Calculated properties

| formula | space group | case | theory | remark | result |
|---|---|---|---|---|---|
| Y4Ga5Ge | C2/m | - | PBEsol | - | density of electronic states g(E) within roughly 0.2 eV on either side of the Fermi level 0.766 states/eV per atom |
| orthorhombic Cd5Cu | Cmmm, orthorhombic | - | WC | doubtful: the k-mesh, or the interpolation on it, may be too coarse | density of electronic states g(E) within roughly 0.2 eV on either side of the Fermi level 0.364 states/eV per atom |
| monoclinic Co6PtNi | C2/m, monoclinic | +1.2% uniaxial strain along [100] | r²SCAN | - | density of electronic states g(E) within roughly 0.2 eV on either side of the Fermi level 0.801 states/eV per atom; spin polarisation of the electronic states near the Fermi level -67.25 %; highest spin magnetic moment among all atomic sites 2.009 Bohr magnetons |
| Ti2Ir | I4/mcm | - | PBEsol | - | density of electronic states g(E) within roughly 0.2 eV on either side of the Fermi level 1.381 states/eV per atom |
| Ge3Sn4C3 | R3m | at 2.5 GPa | r²SCAN | - | density of electronic states g(E) within roughly 0.2 eV on either side of the Fermi level 0.276 states/eV per atom |
| Sc5In4Tl | P4/mmm | - | r²SCAN | - | density of electronic states g(E) within roughly 0.2 eV on either side of the Fermi level 0.844 states/eV per atom |
| tetragonal VFe6Ir | P4/mmm, tetragonal | - | WC | doubtful | density of electronic states g(E) within roughly 0.2 eV on either side of the Fermi level 0.866 states/eV per atom; spin polarisation of the electronic states near the Fermi level -15.26 %; highest spin magnetic moment among all atomic sites 2.502 Bohr magnetons; magnetocrystalline anisotropy energy (MAE, easy axis positive) 0.086 meV/atom; uniaxial magnetocrystalline anisotropy constant Ku (positive for easy axis) 1.179 MJ/m³; mL (most magnetic element) 0.075 Bohr magnetons |
| tetragonal Hf5Cd4Al | P4/mmm, tetragonal | +1.5% biaxial strain in the (001) plane, other dimensions held | HSE06 | - | density of electronic states g(E) within roughly 0.2 eV on either side of the Fermi level 0.733 states/eV per atom; ΔE vs. the undeformed cell 6.169 meV/atom; mean biaxial stress (tension positive) 2.934 GPa |
| orthorhombic HfGe | Immm, orthorhombic | - | r²SCAN | - | density of electronic states g(E) within roughly 0.2 eV on either side of the Fermi level 0.762 states/eV per atom; average vF 4.197 10⁵ m/s; Hill shear modulus 60.30 GPa; aggregate Young's modulus Y (VRH) 156.3 GPa; νH 0.296; polycrystalline longitudinal elastic wave velocity vl 4.349 km/s |
| L10 TiIr | - | +0.8% uniaxial strain along [110] | LDA | - | density of electronic states g(E) within roughly 0.2 eV on either side of the Fermi level 1.019 states/eV per atom; average vF 4.174 10⁵ m/s; ΔE vs. the undeformed cell 0.668 meV/atom; uniaxial stress (tension positive) 1.629 GPa |
| Ir3Pt4Cu | P4/mmm | on the lattice of Co3Pt4Cu | vdW-DF-cx | - | density of electronic states g(E) within roughly 0.2 eV on either side of the Fermi level 1.236 states/eV per atom |
| monoclinic Mg2ZrVN4 | P2/m, monoclinic | - | LAK | - | density of electronic states g(E) within roughly 0.2 eV on either side of the Fermi level 0.394 states/eV per atom |